First-principles data

Formula & Space group & Case & Theory & Net spin moment of the cell [μB] & Largest spin moment on one atom [μB] \\
\hline
Pt3PO4F3 & R3 & nitrogen dopant on an oxygen site (4-fold site), 25% N substitution & RPBE & 1 & 0.248 \\